| formula | space group | case | theory | remark | result |
|---|---|---|---|---|---|
| AlN(10-10) with 1 ML NH2 atop surface Al and 1 ML H atop surface N (one per site) | - | band of the rock of NH2 bonded to Al (mixed with the Al-N stretch of NH2 bonded to Al; 2 modes per cell) at the reacting site after the step N-H* + MoO2Cl2 → N-MoO2Cl* + HCl, computational cell 0.9 nm² in area | r2SCAN+rVV10 | the product may have lower forms | lowest harmonic normal-mode frequency within the band 756 cm^-1; position of the band's highest-lying mode in the harmonic approximation 767 cm^-1 |
| aqueous cleavage of the Si-O bond of Si(OH)3-OSO2OH (a cluster model of SiO2 in sulfuric acid) by H3PO4 with H3O⁺ | - | explicit solvation by 3 extra waters, 1 molar etchant in preassociated form, associative channel | ωB97M-V/C-PCM//B3LYP-D4 | this method missed its lab check; the change with temperature is unreliable | log10 of the reaction rate per bond in 1/s from the Eyring equation at 80 °C with the preassociated etchant complex at 1 M 4.4; log10 of the reaction rate per bond in 1/s from the Eyring equation at 160 °C with the preassociated etchant complex at 1 M 3.9 |
| the reaction Si2H6* → 2 SiH3* on Ni/Si-terminated NiSi(111) precovered with 1.9 dmap per nm² | - | 1.54 nm² cell, dmap: 1-dimethylamino-2-propoxide | r2SCAN+rVV10//rev-vdW-DF2 | the same calculation in rev-vdW-DF2 missed its lab check on clean surfaces' barriers; the layer has a lower arrangement that the search missed | reverse reaction barrier with respect to separately adsorbed products 2.05 eV; energy of the activated complex relative to the reactant in the gas phase -0.15 eV |
| zircon-type ZrSiO4 | - | vacancy–vacancy defect pair (VSi–VO), charge -3, spin 1/2, about Cs symmetry, nucleus: Zr with 7 O at 2.14 to 2.30 Å, with the most spin | r2SCAN on HSE06 geometries | not checked against measurements | ⁹¹Zr nuclear quadrupole coupling constant (NQCC) -22.6 MHz |
| Rh | Fm-3m | decohesion at a (111) layer of palladium atoms substituting for rhodium, Γ_Pd = 4.0 nm⁻² (1 per 4 primitive 2D cells), cell charge q = 0, cleaved between atomic planes spaced by 2.19 Å | RPBE on rescaled r2SCAN geometries | not checked against measurements; may be of another magnetic state | W_sep(with Pd) − W_sep(pure) per Pd atom for rigid cleavage -0.41 eV; σ_max of the rigid traction–separation curve (estimated at the r²SCAN peak position) 27.7 GPa; relative change in peak traction compared with the pure crystal, estimated at the r2SCAN peak opening -7.1 % |
| gas-phase formation of RuBrCl3 and HCl from RuCl4 and HBr by protonolysis | - | - | r2SCAN-D4//ωB97X-D3(BJ) | the same calculation in ωB97M-V missed its lab check on transition metals' reaction enthalpies; a ground state's spin is unsure | enthalpy change of the reaction at 298 K -18.4 kJ mol⁻¹ |
| In-Ga-Zn oxide (amorphous, 2:1:3 metal atomic ratio) | - | O atom (bonded to 2 In, 1 Ga and 1 Zn; 3.85 Å from the defect) at an O vacancy (charge +2; the missing O was bonded to 2 Ga and 1 Zn; nearest metals Ga at 1.4 Å, Zn at 2.2 Å, Ga at 2.5 Å, Zn at 2.7 Å and Zn at 2.8 Å) | r2SCAN meta-GGA | such values missed their lab check; a learned potential made the glass; includes a lasting rearrangement of the glass | oxygen-17 quadrupolar coupling C_Q -2.68 MHz; EFG asymmetry parameter η 0.81 |
| clean rutile TiO2 (110) surface | - | ordered monolayer of the amine C10H6F17N (R-NH2 → RNH2*, R = 1H,1H,2H,2H-perfluorodecyl), packing density 3.49 molecules/nm², 2 per supercell | rev-vdW-DF2 | sensitive to the slab's thickness | number of gauche dihedrals in the tail chains 1 per cell; average number of bonds anchoring the adsorbate to the surface 1 per molecule; average N–Ti bond length (molecule–surface) 2.29 Å |
| glassy Ga2O3 | - | O atom (bonded to 3 Ga; 2.36 Å from the defect) at an O vacancy holding one H (charge -1; as H on metal; the missing O was bonded to 3 Ga; nearest metals Ga at 1.4 Å, Ga at 1.7 Å, Ga at 2.1 Å, Ga at 3.1 Å and Ga at 3.5 Å) | HSE06 on r2SCAN geometries | such values missed their lab check; a learned potential made the glass; metals trap two of the electrons | oxygen-17 quadrupolar coupling C_Q 5.62 MHz |
| AlN (P63mc) with C on 1.39% of the Al sites (6.7×10²⁰ cm⁻³) | - | periodic array of neutral dopants, at the undoped r2SCAN lattice, site symmetry m, no spin-orbit coupling | TASK on r2SCAN geometries | not checked against measurements; another form is close in energy, and other methods may prefer it | doping-induced shift of the lowest level of the split valence band edge (minority spin) -0.218 eV; minority-spin spectral weight of the lowest level of the split valence band edge 14 %; doping-induced shift of the second-lowest level of the split valence band edge (minority spin) 0.058 eV; minority-spin spectral weight of the second-lowest level of the split valence band edge 78 % |
| baddeleyite-type HfO2 | - | W at an interstitial site (W_{i}), spin magnetic moments of 0 and 1 μB in charge states +2 and +1, respectively | HSE06 hybrid DFT | the host also self-traps holes; such values missed their lab check | PL FWHM (0 K, hole capture, initial charge +1) 0.39 eV |
| Al3Ni2 | P-3m1 | He at an interstitial site (He_{i}), He(g) → He at the minimum-energy site, neighbors: 8 Al, 6 Ni | RPBE on rescaled r2SCAN geometries | not checked against measurements | heat of solution without zero-point correction 1.69 eV; solution energy with zero-point vibrational energy (ZPVE) evaluated at the r2SCAN level 1.79 eV |
| In-Ga-Zn oxide (amorphous, 3:2:1 metal atomic ratio) | - | Ga atom (bonded to 5 O; 3.79 Å from the defect) at an O vacancy holding two H (charge 0; as two H on metals; the missing O was bonded to 2 In and 2 Ga; nearest metals Ga at 1.6 Å, Ga at 1.9 Å, In at 2.9 Å, In at 3.4 Å and In at 3.5 Å) | r2SCAN meta-GGA | such values missed their lab check; a learned potential made the glass; includes a lasting rearrangement of the glass | ⁷¹Ga QCC (C_Q) -17.9 MHz; EFG asymmetry parameter η 0.52 |
| C | Fd-3m | B–Al defect pair (BC–AlC), charge +1, spin 1/2, about Cs symmetry, nucleus: C with 4 C at 1.50 to 1.55 Å, 1.5 Å from the atom with the most spin | HSE06 hybrid DFT | probably depends on the cell's size | carbon-13 contact hyperfine coupling -8.73 MHz; b(¹³C) (where A∥ = a + 2b) 2.52 MHz; atomic spin population (Voronoi partitioning) 0.010 electrons; PAW-sphere s spin population of the atom -0.001 electrons; p-projected spin magnetization within the atom's PAW sphere 0.006 electrons |
| amorphous indium tin oxide (In:Sn = 9:1 in atomic ratio) with interstitial hydrogen | - | q = -1, O–H group with O–In = 2.09, 2.16 Å and H···O = 1.53 Å to the next O | r2SCAN meta-GGA | a learned potential made the glass; this method's wavenumbers just missed their lab check | ν_O-H (harmonic) 2955 cm^-1; d(O–H) 1.001 Å; Bader charge of H 0.61 e |
| CH3CCH3(ads) → CH3CCH2(ads) + H(ads) on Al/Cu-terminated η2-CuAl(001) in the b < c < a axis setting | - | - | rev-vdW-DF2 | not checked against measurements | ΔE_rxn (species adsorbed separately) 0.19 eV |
| In-Ga-Zn oxide (amorphous, 1:4:1 metal atomic ratio) | - | Ga atom (bonded to 5 O; to 4 O without the defect; 2.54 Å from the defect) (the lower in coupling of 2 such) at interstitial H (charge -1; as a hydroxyl; nearest metals Ga at 2.4 Å, Zn at 2.4 Å, Ga at 2.5 Å, Ga at 2.5 Å and In at 2.8 Å) | r2SCAN meta-GGA | such values missed their lab check; a learned potential made the glass; metals trap two of the electrons, and in HSE06 such forms are almost never as stable as charge +1 | ⁷¹Ga QCC (C_Q) -14.8 MHz; EFG asymmetry parameter η 0.72 |
| coherent Si0.5Ge0.5/Si(001) heterostructure with Si0.5Ge0.5 strained to the substrate | - | Si atom (bonded to 3 Si at 2.35 to 2.39 Å; 2.1 Å from the defect's centre; 0.7 Å into the Si0.5Ge0.5 from the interface) at a Si vacancy (charge -1; spin moment 1 μB; 2.1 Å into the Si0.5Ge0.5 from the interface) in a stack | PBEsol ΔSCF on HSE06 geometries | atoms' shifts narrowly missed their lab check; one small model of the interface; includes a move of the unpaired electrons, which photoemission may not show; the frozen core made Si's shifts 12% too large in test molecules | contribution of final-state screening to the silicon 2p XPS shift compared with the same atom without the defect -0.42 eV |
| gas-phase formation of W(NH2NH)Br4 and HBr from WBr5 and N2H4 by protonolysis | - | - | ωB97X-D3(BJ) | - | ΔS of reaction at 1 bar and 298 K -18.8 J/(mol K); zero-point energy correction to the reaction enthalpy -10.7 kJ mol⁻¹ |
| Ti_Co at the coincidence interface of B20 CoSi(001) with O-terminated α-quartz SiO2(0001) | - | solute coverage 1 atom per 1.54 nm², 8:7 coincidence cell, 0° rotation, SiO2 strained 2.9% and 1.8% | GGA-PBEsol | the same calculation in r2SCAN missed its lab check; an idealized interface, with no sites tried inside the SiO2; the partner has distorted; the host has moments that may be an artifact; the interface was relaxed in a higher electronic state; the conductor would break within itself first; the fracture surfaces are metastable; the bare oxygen-rich face may have a lower form | Rice-Wang ΔW_sep per solute, solute retained on the cleaved CoSi surface (< 0 embrittling) 0.80 eV |
| amorphous InGaZnO4 (cooled at 270 K/ps) | - | O atom (neighbours Ga at 1.86 Å (which has 4 O), In at 2.25 Å (6 O), In at 2.32 Å (6 O)), defect-free, quenched sample 5, rearranged to a lower form, 1 eV broadening, energy scale calibrated to ZnO's measured peak | r2SCAN with half a core hole | such values missed their lab check; a learned potential made the glass | O K-edge absorption onset at a cross section of 0.25 Mb 531.58 eV; O K-edge absorption centroid position in the 528–548 eV window 537.86 eV; X-ray absorption peak energy Ep (O K edge, 1st of 3 peaks) 533.8 eV; E_peak (O K-edge XAS, 2nd of 3 peaks) 535.8 eV; position of the 3rd of 3 oxygen K-edge X-ray absorption peaks 539.3 eV |
| α-Ga2O3 (R-3c) with Nb on 3.12% of the Ga sites (1.3×10²¹ cm⁻³) | - | periodic array of neutral dopants, at the undoped r2SCAN lattice, no spin-orbit coupling | HSE06 on r2SCAN geometries | not checked against measurements; other states lie between the host-like edges | computed E_LUMO − E_HOMO of the doped cell over the sampled k-points 0.524 eV |
| bare (110) surface of NiAl | - | ordered monolayer of the amine C4H11N (R-NH2 → RNH2*, R = butyl), packing density 3.46 molecules/nm², 2 per supercell | r2SCAN+rVV10 on rev-vdW-DF2 geometries | not checked against measurements | energy of reaction per attached molecule starting from the unfunctionalised substrate and the gas (negative if downhill) -1.19 eV; work function of the bare surface 4.88 eV |
| clean (0001) face of α-phase Al2O3 | - | band of the rock of CH3 bonded to N (the 2nd highest in wavenumber of 4 such; one mode per cell) at the reacting site after the step SiMe2(NMe2)2 → SiMe2(NMe2)* + NMe2*, computational cell 1.4 nm² in area | r2SCAN+rVV10 | other bonds also changed, which the equation doesn't show; the product may have lower forms | relative contribution of the named vibration to the band 75 % |
| 4H-SiC | P63mc | B on C's site next to interstitial F, 4H polytype, charge +2, Cs symmetry, local vibrational mode: the highest of 2, mainly a stretch of F-B | r2SCAN meta-GGA | - | fraction of the mode's kinetic energy localized on the defect's B atom 0.65; fraction of the mode's kinetic energy localized on the defect's F atom 0.25; kinetic energy fraction of the mode localized on a Si neighbor at 1.90 Å from the defect B 0.02; inclination to the c axis of the motion of the boron atom in the defect 58 degrees |
| monoclinic ZrO2 | P21/c | Ge–Al defect pair (GeZr–AlZr), charge 0, spin 1/2, about C1 symmetry, nucleus: O with 1 Al at 1.88 Å and 2 Zr at 2.02 to 2.15 Å, 2.61 Å from the atom with the most spin | r2SCAN on HSE06 geometries | a lower, rearranged state exists | ¹⁷O NQCC -0.76 MHz; atomic spin population (Voronoi partitioning) 0.021 electrons |
| tetragonal (P42/nmc) Hf0.5Zr0.5O2 | - | clamped to the polar phase's (101) plane at -2% biaxial strain, in its own lowest orientation, one quasi-random Hf16Zr16O64 cell | r2SCAN+rVV10 | this method missed its lab check | ΔE relative to the polar Pca2_1 film 53.8 meV per formula unit |
| Co atom dissolved interstitially in amorphous GeSe | - | charge state q = 0, lowest-energy site per supercell, averaged over supercells | PBEsol on r2SCAN geometries | not checked against measurements; a learned potential made the glass; an electronic state is unsure | solution energy relative to bulk Co -0.19 eV; solution energy relative to an isolated Co atom -6.01 eV |
| reaction Ir(cyclo[CCHCHCHCH])* → Ir* + cyclo[CCHCHCHCH]* on Si-terminated IrSi(011) (axes b < a < c) precovered with 15.3 Si per nm² | - | slab area 1.57 × 10⁻¹⁴ cm² per cell | harmonic transition-state theory on rev-vdW-DF2 | this method missed its lab check on clean surfaces' barriers; the surface itself rearranges; an adsorbed state may be short-lived; the saddle has no imaginary mode on a rigid slab; the layer is metastable | log10(k_rev/s⁻¹) at 300 °C, per site at unit coverages -0.3 |
| product complex of the gas-phase ligand exchange Ta((CH3)3CN)(N(CH3)2)3 + BCl3 → Ta((CH3)3CN)(N(CH3)2)2Cl + BCl2N(CH3)2 | - | spin-zero state | PBE0-D3(BJ)//ωB97X-D3(BJ) | not checked against measurements | H(298 K) − ΣH(free reactants, 298 K) -265.9 kJ mol⁻¹ |
| gaseous BMe(OMe) | - | name: methoxo(methyl)boron | G0W0@ωB97X-D3(BJ)//ωB97X-D3(BJ) | not checked against measurements | binding energy of occupied level 1, counted from the highest, with levels of like energy grouped 7.6 eV; binding energy of occupied level 2, counted from the highest, with levels of like energy grouped 12.1 eV; binding energy of occupied level 3, counted from the highest, with levels of like energy grouped 12.7 eV; binding energy of occupied level 4, counted from the highest, with levels of like energy grouped 12.9 eV; binding energy of occupied level 5, counted from the highest, with levels of like energy grouped 13.0 eV; binding energy of occupied level 6, counted from the highest, with levels of like energy grouped 13.4 eV |
| Si–Ge bond oxidation in Si(GeH3)(OH)2-GeH3 (SiGe cluster model) by aqueous H2O2 | - | with 4 extra water molecules treated explicitly, 1 mol L⁻¹ etchant, oxidation via a multistep mechanism | ωB97M-V/SMD//B3LYP-D4 | this method missed its lab check | E_elec(RC) rel. to isolated reactants -46.3 kJ mol⁻¹; electronic energy of the first transition state (Si–O bond formation with hydrogen transfer) with respect to the isolated reactants 7.2 kJ mol⁻¹; electronic energy change on forming the intermediate adduct from the isolated reactants 0.1 kJ mol⁻¹; electronic energy of the second transition state relative to the separated reactants (Ge-O forms, Si-Ge breaks, O-O breaks and 2 H transfers) 24.5 kJ/mol; relative electronic energy of the product complex (separated reactants set to zero) -522.9 kJ mol⁻¹ |